{"compound": "Sb", "system": "nanosheet", "method": "r²SCAN", "average nearest-neighbor distance [angstrom]": 2.870, "out-of-plane distance between the outermost atoms [angstrom]": 1.625, "a [angstrom]": 4.097, "⟨dNN⟩ (Sb site, 3-fold coordination) [angstrom]": 2.870}
{"compound": "CuGaSSe", "space_group": "P3m1, #156", "system": "under uniaxial strain of +1.5% in the [0001] direction, other dimensions fixed", "method": "PBEsol", "average nearest-neighbor distance [angstrom]": 2.313, "shortest bond length from Se to its first coordination sphere [angstrom]": 2.356, "longest Se bond length in the first coordination shell [angstrom]": 2.356}
{"compound": "Cs2Pt3S2Se2", "space_group": "Fmm2", "system": "+2% biaxial strain in the (001) plane, other dimensions held", "method": "PBEsol", "average nearest-neighbor distance [angstrom]": 2.701, "shortest bond length from Pt to its first coordination sphere [angstrom]": 2.357, "longest Pt bond length in the first coordination shell [angstrom]": 2.470}
{"compound": "ordered Si₀.₅Ge₀.₅", "space_group": "R3̄m, #166", "system": "under biaxial strain of +3% in the (101̄0) plane, other dimensions fixed", "method": "PBE", "average nearest-neighbor distance [angstrom]": 2.456, "shortest bond length from Ge to its first coordination sphere [angstrom]": 2.480, "longest Ge bond length in the first coordination shell [angstrom]": 2.504}
{"compound": "AsVSe₄", "system": "nanosheet, in the unit cell of AsNbSe₄", "method": "PBEsol", "average nearest-neighbor distance [angstrom]": 2.471, "out-of-plane distance between the outermost atoms [angstrom]": 3.253, "⟨dNN⟩ (V site, 6-fold coordination) [angstrom]": 2.487}
{"compound": "CsCl", "space_group": "Pm3̄m, #221", "system": "under biaxial strain of -4.5% in the (110) plane, other dimensions fixed", "method": "LDA", "average nearest-neighbor distance [angstrom]": 3.288, "shortest bond length from Cs to its first coordination sphere [angstrom]": 3.288, "longest Cs bond length in the first coordination shell [angstrom]": 3.392}
{"compound": "SrAg₄AsBi", "space_group": "R3m, #160", "system": "in the unit cell of SrAg₄SbBi", "method": "PBEsol", "average nearest-neighbor distance [angstrom]": 2.853, "⟨dNN⟩ (As site, 10-fold coordination) [angstrom]": 3.023}
{"compound": "MoTaS₂Te₂", "system": "nanosheet", "method": "PBEsol", "average nearest-neighbor distance [angstrom]": 2.540, "out-of-plane distance between the outermost atoms [angstrom]": 3.887, "a [angstrom]": 3.364, "length of lattice vector b [angstrom]": 5.795, "⟨dNN⟩ (Mo site, 6-fold coordination) [angstrom]": 2.636}
{"compound": "In₅AlSb₆", "space_group": "P3m1, #156", "system": "in the unit cell of Ga₅AlSb₆", "method": "PBEsol", "average nearest-neighbor distance [angstrom]": 2.637, "⟨dNN⟩ (In site, 4-fold coordination) [angstrom]": 2.667}
{"compound": "wurtzite GaN", "system": "+1.8% shear deformation between [0001] and [112̄0]", "method": "PBE", "average nearest-neighbor distance [angstrom]": 1.964, "shortest bond length from N to its first coordination sphere [angstrom]": 1.964, "longest N bond length in the first coordination shell [angstrom]": 1.976}
{"compound": "WS₂", "system": "nanosheet, +2% in-plane biaxial strain", "method": "PBE", "average nearest-neighbor distance [angstrom]": 2.434, "out-of-plane distance between the outermost atoms [angstrom]": 3.102, "shortest bond length from S to its first coordination sphere [angstrom]": 2.434, "longest S bond length in the first coordination shell [angstrom]": 2.434}
{"compound": "Zr₃Si₃N₈", "space_group": "P6̄, #174", "system": "in the unit cell of Ge₃Si₃N₈", "method": "r²SCAN", "average nearest-neighbor distance [angstrom]": 1.773, "⟨dNN⟩ (Zr site, 4-fold coordination) [angstrom]": 2.026}
{"compound": "Ca4ZnO5", "space_group": "I4/mmm", "system": "+1.6% uniaxial strain along [001], other dimensions held", "method": "PBE", "average nearest-neighbor distance [angstrom]": 2.289, "shortest bond length from Zn to its first coordination sphere [angstrom]": 2.211, "longest Zn bond length in the first coordination shell [angstrom]": 2.393}
{"compound": "TiSSe", "space_group": "P6₃mc, #186", "system": "in the unit cell of MoSSe", "method": "PBE+D3(BJ)", "average nearest-neighbor distance [angstrom]": 2.429, "⟨dNN⟩ (Ti site, 6-fold coordination) [angstrom]": 2.459}
{"compound": "CdCO₃", "space_group": "R3̄c, #167", "system": "in the unit cell of ZnCO₃", "method": "PBEsol", "average nearest-neighbor distance [angstrom]": 1.437, "⟨dNN⟩ (Cd site, 6-fold coordination) [angstrom]": 2.118}
{"compound": "NiSnNb₂O₈", "space_group": "C2/m, #12", "system": "under biaxial strain of +1% in the (001) plane, other dimensions fixed", "method": "PBE", "average nearest-neighbor distance [angstrom]": 1.886, "shortest bond length from O to its first coordination sphere [angstrom]": 1.777, "longest O bond length in the first coordination shell [angstrom]": 2.167}
{"compound": "CsReN2F2", "space_group": "C2/c", "system": "+2% uniaxial strain along [100], other dimensions held", "method": "PBEsol", "average nearest-neighbor distance [angstrom]": 2.019, "shortest bond length from N to its first coordination sphere [angstrom]": 1.744, "longest N bond length in the first coordination shell [angstrom]": 1.744}
{"compound": "ordered Sc₀.₅Ga₀.₅N", "space_group": "R3̄m, #166", "system": "under biaxial strain of +1% in the (0001) plane, other dimensions fixed", "method": "PBEsol", "average nearest-neighbor distance [angstrom]": 2.177, "shortest bond length from Sc to its first coordination sphere [angstrom]": 2.213, "longest Sc bond length in the first coordination shell [angstrom]": 2.213}
{"compound": "Hf₂TiVO₈", "space_group": "P2/m, #10", "system": "+4.5% shear deformation between [001] and [010]", "method": "PBE", "average nearest-neighbor distance [angstrom]": 1.976, "shortest bond length from O to its first coordination sphere [angstrom]": 1.908, "longest O bond length in the first coordination shell [angstrom]": 2.118}
{"compound": "InS", "system": "sheet", "method": "r²SCAN", "average nearest-neighbor distance [angstrom]": 2.529, "out-of-plane distance between the outermost atoms [angstrom]": 5.137, "a [angstrom]": 3.885, "⟨dNN⟩ (In site, 4-fold coordination) [angstrom]": 2.597}
{"compound": "ZrSeTe", "system": "nanosheet, +2% in-plane uniaxial strain perpendicular to the shortest lattice vector, other dimensions fixed", "method": "PBEsol", "average nearest-neighbor distance [angstrom]": 2.737, "out-of-plane distance between the outermost atoms [angstrom]": 3.343, "shortest bond length from Te to its first coordination sphere [angstrom]": 2.900, "longest Te bond length in the first coordination shell [angstrom]": 2.907}
{"compound": "AgGaSeS", "space_group": "I2₁2₁2₁, #24", "system": "in the unit cell of AgInSeS", "method": "PBE", "average nearest-neighbor distance [angstrom]": 2.517, "⟨dNN⟩ (Ga site, 4-fold coordination) [angstrom]": 2.477}
{"compound": "ordered Hg₀.₅Zn₀.₅Se₀.₂₅Te₀.₇₅", "space_group": "Pm, #6", "system": "under biaxial strain of +2% in the (001) plane, other dimensions fixed", "method": "PBE", "average nearest-neighbor distance [angstrom]": 2.694, "shortest bond length from Zn to its first coordination sphere [angstrom]": 2.498, "longest Zn bond length in the first coordination shell [angstrom]": 2.777}
{"compound": "Hf₂NbTi₅Si₈", "space_group": "Pmm2, #25", "system": "under biaxial strain of +2.4% in the (010) plane, other dimensions fixed", "method": "r²SCAN", "average nearest-neighbor distance [angstrom]": 2.626, "shortest bond length from Nb to its first coordination sphere [angstrom]": 2.681, "longest Nb bond length in the first coordination shell [angstrom]": 2.944}
{"compound": "wurtzite LiCl", "system": "under uniaxial strain of +1.6% in the [0001] direction, other dimensions fixed", "method": "PBE", "average nearest-neighbor distance [angstrom]": 2.395, "shortest bond length from Li to its first coordination sphere [angstrom]": 2.395, "longest Li bond length in the first coordination shell [angstrom]": 2.409}
{"compound": "KTiPCl", "space_group": "R3m", "system": "on the lattice of KTiPBr", "method": "PBEsol", "average nearest-neighbor distance [angstrom]": 2.720, "⟨dNN⟩ (Cl site, 3-fold coordination) [angstrom]": 2.827}
{"compound": "TiTaMo₂", "space_group": "P4/mmm, #123", "system": "in the unit cell of TiTaRu₂", "method": "PBE", "average nearest-neighbor distance [angstrom]": 2.701, "⟨dNN⟩ (Mo site, 14-fold coordination) [angstrom]": 2.887}
{"compound": "NbTi₃Ge₄", "space_group": "Pmmm, #47", "system": "+3% shear deformation between [100] and [001]", "method": "PBEsol", "average nearest-neighbor distance [angstrom]": 2.566, "shortest bond length from Ti to its first coordination sphere [angstrom]": 2.541, "longest Ti bond length in the first coordination shell [angstrom]": 3.003}
{"compound": "VPtSe₄", "space_group": "C2/m, #12", "system": "under biaxial strain of +2.4% in the (100) plane, other dimensions fixed", "method": "PBE+D3(BJ)", "average nearest-neighbor distance [angstrom]": 2.530, "shortest bond length from Pt to its first coordination sphere [angstrom]": 2.531, "longest Pt bond length in the first coordination shell [angstrom]": 2.554}
{"compound": "ordered PbS₀.₅Se₀.₅", "space_group": "C2/m, #12", "system": "under biaxial strain of +3% in the (001) plane, other dimensions fixed", "method": "r²SCAN", "average nearest-neighbor distance [angstrom]": 3.051, "shortest bond length from S to its first coordination sphere [angstrom]": 3.034, "longest S bond length in the first coordination shell [angstrom]": 3.096}
{"compound": "Pd2Au", "space_group": "Immm", "system": "+4.5% shear strain between [100] and [010]", "method": "PBEsol", "average nearest-neighbor distance [angstrom]": 2.737, "shortest bond length from Au to its first coordination sphere [angstrom]": 2.747, "longest Au bond length in the first coordination shell [angstrom]": 2.836}
{"compound": "Pb₃HfSn₂O₉", "space_group": "Cmmm, #65", "system": "in the unit cell of Pb₃HfTi₂O₉", "method": "PBE", "average nearest-neighbor distance [angstrom]": 2.170, "⟨dNN⟩ (Sn site, 6-fold coordination) [angstrom]": 2.016}